Computed values

Q: What does r2SCAN give for monoclinic (P21/c) Hf0.5Zr0.5O2 with La on 6.25% and Ce on 3.12% of cation sites and compensating vacancies on 1.56% of O sites (stress-free, one quasi-random Zr15Hf14La2CeO63 cell) (remark: not checked against measurements)?
A: The mean electronic dielectric constant is 4.77.

Q: What does ωB97M-V//PBE0-D3(BJ) give for the gas-phase reaction [W(OMe)5]2 → 2 W(OMe)5 (remark: not checked against measurements; a ground state's spin is unsure)?
A: The enthalpy of dissociation at 298 K is 170.5 kJ mol⁻¹, the free energy change ΔG for the reaction at 298 K, 1 bar is 93 kJ mol⁻¹, the free energy change ΔG for the reaction at 500 K, 1 bar is 43 kJ mol⁻¹ and the free energy change ΔG for the reaction at 700 K, 1 bar is -5 kJ mol⁻¹.

Task: estimate the transition-state theory on rev-vdW-DF2//r²SCAN+rVV10 result for the etch step (*Si)SiHCl2 + H2O(g) → *SiH + SiHCl2(OH)(g) (H2O breaking the last Si-Si back bond) on Si(111), with one H on each top Si atom (1.15 nm² cell) (remark: r2SCAN+rVV10 missed its lab check on barriers).
Answer: log10 of the elementary-step rate per free surface site in s⁻¹ from the gas at p = 1 Torr and T = 25 °C -18.4, log10 of the elementary-step rate per free surface site in s⁻¹ from the gas at p = 1 Torr and T = 250 °C -9.5, log10 of the elementary-step rate per free surface site in s⁻¹ from the gas at p = 1 Torr and T = 600 °C -4.6, log₁₀ of the surface reaction rate constant k (s⁻¹) from the adsorbed state at 25 °C -12.7 and log₁₀ of the surface reaction rate constant k (s⁻¹) from the adsorbed state at 250 °C -2.9

Task: estimate the r2SCAN result for a Br atom occupying an O lattice site in α-alumina in R-3c (net spin 0 μB at charge +1 and 1 μB at charge 0) (remark: one charge is never the lowest (negative U); one charge would lose its carrier to a band).
Answer: ΔQ (+1/0) 6.02 amu^½ Å and largest atom displacement on changing charge state, +1/0 0.93 Å

Task: estimate the r²SCAN ΔSCF on r²SCAN+rVV10 geometries result for a Mo atom (bonded to 5 Cl, and to 4 Co of the surface) of intact adsorbed MoCl5 on clean Co(0001) surface (coverage 1.19 per nm²) (remark: not checked against measurements; at best metastable, as a reacted form is lower; about the mean of a spin-split line; less sure for a transition metal in a compound).
Answer: initial-state part of the Mo 3d5/2 shift (relative to Mo bonded to 6 C in gaseous hexacarbonylmolybdenum, after adding the adsorbate-free surface's work function) 2.03 eV

Q: What does optB88-vdW//rev-vdW-DF2 give for dissociation of cyclo[CH(SiH2)CHCHCHCH]* into cyclo[CH(SiH)CHCHCHCH]* and H* on the Ni-terminated (100) slab of δ-Ni2Si (b < a < c) (remark: not checked against measurements)?
A: The reaction energy E_rxn, non-interacting separate adsorbates is 0.18 eV.

Task: estimate the r2SCAN result for YRh3B2 in P6/mmm (r2SCAN structure).
Answer: Fermi velocity averaged over the Fermi surface 6.22 ×10⁵ m/s

Task: estimate the r²SCAN+rVV10 result for the etch step (*Ge)2GeBr2 + HBr(g) → (*Ge)GeBr3 + *GeH (HBr breaking the Ge-Ge back bond; once the site has reacted with 1 Br2) on germanium (100) surface in the 2×1 reconstruction with one bromine atom at each end of every dimer (1.28 nm² cell) (remark: includes the strain of a crowded layer; one ligand starts as a bridge to another atom; other bonds change too).
Answer: ΔE_ZPE, adsorbed reactant to TS -0.06 eV, ΔE_ZPE of the transition state vs. separated reactants -0.04 eV and vibrational zero-point correction to the product energy with respect to the infinitely separated reactants 0.02 eV

Q: What does ωB97X-D3(BJ) give for the reactant complex of the gas-phase protolysis Ni(acac)2 + N2H4 → Ni(NH2NH)(acac) + Hacac (triplet; Hacac: acetylacetone (enol), acac: acetylacetonate)?
A: The interatomic distance R(Ni-O) for the bond cleaved during the reaction is 1.99 Å, the Ni-O Mayer bond order (bond broken by the reaction) is 0.87, the interatomic distance R(H-N) for the bond cleaved during the reaction is 1.02 Å, the H-N Mayer bond order (bond broken by the reaction) is 0.99, the d(Ni–N) for the bond formed by the reaction is 2.11 Å and the Ni-N MBO (bond formed on reaction) is 0.43.

Q: What does r²SCAN ΔSCF on r²SCAN+rVV10 geometries give for a surface O atom (bonded to Si, and to Si of the adsorbate; 0.4 Å below the adsorbate-free surface's top heavy atom) beside the adsorbed product of the step O-H* + SiHCl3 → O-SiHCl2* + HCl on a-SiO2 functionalized with OH at 4.1 groups/nm² (coverage 0.69 per nm²) (remark: its lab check passed, but had no case like this; one small patch, and a learned potential made the glass; the surface is metastable, as it has a lower form; the product may have lower forms)?
A: The BE(O 1s) relative to E_vac of the surface prior to adsorption (single-line experimental calibration) is 538.52 eV, the oxygen 1s core-electron binding energy shift (ΔCEBE) from the same level in the substrate is 0.31 eV, the O 1s BE shift from the substrate line (initial-state part only) is 0.25 eV and the O 1s core-level shift from the substrate line (final-state part only) is 0.06 eV.

Task: estimate the LDA result for cation-codoped polar orthorhombic ZrO2 containing In (6.25% of cation sites) and Ta (6.25% of cation sites) (stress-free, one quasi-random Zr28In2Ta2O64 cell, uniform polarization reversal with the polar and spacer layers swapping roles) (remark: not checked against measurements).
Answer: relative energy of the reversed state (initial state = 0, dopants not redistributed) 1.4 meV per formula unit and ½ΔP on switching, c-axis component 56.3 μC/cm²

Task: estimate the r2SCAN result for polar orthorhombic (Pca21) Hf0.5Zr0.5O2 with Sc on 6.25% of the cation sites, compensating vacancies on 1.56% of the O sites and uncompensated vacancies on 3.12% of the O sites (stress-free, one quasi-random Hf15Zr15Sc2O61 cell, single domain, axis 1 the long one and 3 along the polarization as counted from fluorite) (remark: not checked against measurements).
Answer: piezoelectric modulus e33 -1.48 C/m2, piezoelectric modulus e31 -1.53 C/m2, piezoelectric modulus e32 -1.45 C/m2, piezoelectric modulus e15 -0.24 C/m2 and piezoelectric modulus e24 0.62 C/m2

Q: What does ωB97M-V without VV10//ωB97X-D3(BJ) give for gaseous B2Cl4 (name: diboron tetrachloride)?
A: The dipole moment is 0.00 D and the orientationally averaged static electronic polarizability is 12.3 Å³.

Task: estimate the r²SCAN+rVV10 on rescaled r²SCAN geometries result for the bound P–vacancy pair, with the vacancy on the Ru site, in ruthenium aluminide in Pm-3m (P next to 7 Ru and 4 Al, one Al atom moved from its own site to a site of Ru) (remark: not checked against measurements).
Answer: vacancy trapping energy of interstitial phosphorus neglecting zero-point energy (positive when trapping is favorable) 5.01 eV and vacancy trap binding energy for the phosphorus interstitial (attraction positive, r2SCAN ZPVE included) 5.05 eV

Q: What does PBE0-D3(BJ) give for the gas-phase reaction SeMe(tBu) → SeMe + tBu?
A: The bond dissociation enthalpy at 298 K is 231.6 kJ mol⁻¹ and the ΔrS(298 K, 1 bar) is 185 J/(mol K).

Task: estimate the ωB97M-V//ωB97X-D3(BJ) result for the gas-phase ion-pair formation e⁻ + GeMe3(CH2Ph) → GeMe2(CH2Ph)⁺ + CH3⁻ + e⁻ (remark: not checked against measurements).
Answer: thermodynamic energy threshold E_thr at 0 K 9.32 eV

Task: estimate the PBEsol on r²SCAN+rVV10 geometries result for a substrate-free HfO2 film with a thickness of 6 cation layers, cut parallel to the (100) plane of the polar Pca21 crystal (polar axis c, 1×2 cell, bare, doped with 1 Ti for Hf per 51 Å² cell, dopants in the middle layers) (remark: not checked against measurements; the doped film is only metastable).
Answer: dopant formation energy with rutile TiO2 as source and monoclinic HfO2 as sink 0.111 eV per Ti and unsigned change in vacuum-level step relative to the undoped film 0.08 eV

Q: What does HSE06 give for a Ta atom occupying an Al lattice site in CuAu-ordered Ga0.5Al0.5As in P-4m2 (an ordered alloy, with the pure elements as reservoirs) (remark: a hybrid suits this metal reservoir poorly; not checked against measurements)?
A: The formation energy with the Fermi level at midgap is 2.73 eV, the preferred defect charge q with the electron chemical potential at mid-gap is 0.00 e, the charge-state +2 formation energy (EF at the VB maximum) is 1.62 eV, the charge-state +1 formation energy (EF at the VB maximum) is 1.90 eV and the charge-state 0 formation energy (EF at the VB maximum) is 2.73 eV.

Task: estimate the r2SCAN result for Cu at the coincidence interface of Rh(111) with β-Si3N4(0001) (one solute atom per 1.56 nm², matched at 25:3 surface cells, rotated by 30°, Si3N4 strained by 2% and 2%) (remark: not checked against measurements; an idealized interface, with no sites tried inside the Si3N4; the host has moments that may be an artifact; may not be fully relaxed; includes a transfer of charge that parted faces wouldn't have).
Answer: solute segregation energy to the free Si3N4 fracture surface relative to a substitutional site in bulk Rh (negative if bound) 0.38 eV

Task: estimate the ωB97M-V/SMD//B3LYP-D4 with no outer waters result for the monocation [Zn(C6H5O3)(H2O)4]⁺ in water solution (octahedral, singlet, ligand bound by 1 carbonyl O and 1 phenolic O; ligand, in any protonation state: maltolate).
Answer: Wiberg bond order from Zn to the ligand's phenolic O 0.16, Wiberg bond order from Zn to the ligand's carbonyl O 0.12, lowest Zn–H2O bond order (Wiberg) 0.09 and max Wiberg BO for Zn–aqua bonds 0.11

Task: estimate the harmonic transition-state theory on r²SCAN+rVV10//rev-vdW-DF2 result for the surface reaction Ta(CH3C(CH2)CH3)Br4(ads) → TaBr4(ads) + CH3C(CH2)CH3(ads) on Al-terminated Al3Ta(110) (remark: the same calculation in rev-vdW-DF2 missed its lab check on barriers).
Answer: log10(k1/s⁻¹), forward step, T = 200 °C 6.6, log10(k1/s⁻¹), forward step, T = 300 °C 7.7, log10(k1/s⁻¹), forward step, T = 400 °C 8.5 and log10(k_rev/s⁻¹) at 300 °C, per site at unit coverages -1.2

Task: estimate the HSE06 (partly with r²SCAN force constants) + T-matrix and Boltzmann transport result for Si in an interstitial position in zinc-blende boron arsenide (charge +2, no free-carrier scattering, 1e20 defects/cm³) (remark: the same calculation in r2SCAN missed its lab check on dopants that give free carriers; from a small supercell, whose images affect the defect strongly).
Answer: LTC at 300 K with the defect modelled as massless and altering only the interatomic force constants 151 W/(m K)

Task: estimate the r²SCAN+rVV10 result for Si(OEt)4 adsorbed on 4H-SiC(0001), with one H on each top Si atom (coverage 0.64 per nm², intact).
Answer: minimum nonbonded H(ads)···H(surf) distance 2.31 Å

Q: What does HSE06-D3(BJ)//r²SCAN+rVV10 give for the etch step CH3Cl(g) → CH3 (on 1 N) + Cl (on 1 Si), with the surface's N-Si parted (CH3Cl breaking its C-Cl bond) on bare β-Si3N4(10-10) (1.32 nm² cell) (remark: not checked against measurements)?
A: The activation energy from the adsorbed state is 0.69 eV, the TS energy relative to isolated reactants is -0.57 eV and the reverse barrier height is 3.74 eV.

Task: estimate the RPBE//rev-vdW-DF2 result for CH3C(CH2)N adsorbed on Mo(110) (remark: the same calculation in rev-vdW-DF2 missed its lab check).
Answer: reaction energy to form it from the gases CH4, NH3 and H2 2.23 eV

Task: estimate the ωB97M-V//ωB97X-D3(BJ) result for the gas-phase dissociation HfF(NMe2)⁻ → Hf(NMe2) + F⁻ (remark: not checked against measurements).
Answer: D(0 K) 3.80 eV

Q: What does r²SCAN with spin–orbit coupling give for Li2RhAl in F-43m (remark: not checked against measurements)?
A: The λep is 0.297, the λtr is 0.314 and the logarithmic mean phonon energy, ω_log is 19.8 meV.

Task: estimate the PBE0-D3(BJ)//ωB97X-D3(BJ) result for Cl-atom loss on electron ionization of gaseous TiCl4(OH2) (products: TiCl3(OH2)⁺ + Cl + 2 e⁻) (remark: not checked against measurements).
Answer: thermodynamic energy threshold E_thr at 0 K 10.80 eV

Q: What does a collision-limit estimate on ωB97M-V//PBE0-D3(BJ) with Lindemann falloff give for the gas-phase reaction Rh(acac)(cod) → Rh(cod) + acac (acac: acetylacetonate, cod: 1,5-cyclooctadiene) (remark: not checked against measurements)?
A: The log10 of the upper-bound first-order rate constant (s⁻¹) at 300 °C under 100 Pa of N2 is -16.3.

Q: What does ωB97X-D3(BJ) give for gaseous InHMe⁻ (singlet, anion of: hydrido(methyl)indium)?
A: The ZPE is 1.020 eV, the harmonic frequency of the softest vibrational mode is 116 cm-1 and the highest harmonic frequency ω_max is 3087 cm-1.

Task: estimate the r2SCAN result for InP (F-43m) with 6.25% of the P atoms replaced by Te (1.2×10²¹ cm⁻³) (periodic array of neutral dopants, at the undoped r2SCAN+rVV10 lattice, no spin-orbit coupling) (remark: not checked against measurements; the sampled k-points may miss some valleys).
Answer: Fermi level referenced to the CBM in the charged, jellium-compensated undoped cell with as many conduction electrons 1.031 eV

Q: What does r²SCAN ΔSCF give for a Zn atom (neighbours O at 1.93, 1.95, 1.97 and 2.16 Å; nearest metal Zn at 2.98 Å; 2.23 Å from the defect) at interstitial H (charge +1; as a hydroxyl; nearest metals Zn at 2.2 Å, Zn at 2.3 Å, In at 2.7 Å, In at 2.8 Å and Zn at 2.9 Å) in indium zinc oxide (amorphous, 1 In per 3 Zn) (remark: not checked against measurements; a learned potential made the glass; without the cell's charged background, about 0.2 eV higher per unit of positive charge)?
A: The XPS chemical shift ΔEb of the Zn 2p level relative to its mean in the defect-free film is 0.12 eV.